PW6B95-D3(BJ)//ωB97X-D3(BJ) run on gas-phase abstraction by CH3 from the nickel aminoalkoxide Ni(dmap)2, yielding Ni(CH3N(CH3)CHCH(CH3)O)(dmap) and CH4, dmap: 1-dimethylamino-2-propoxide (remark: the same calculation in ωB97M-V missed its lab check on activation energies) finished: activation enthalpy at 298 K relative to the separated reactants on the doublet surface = 33.8 kJ/mol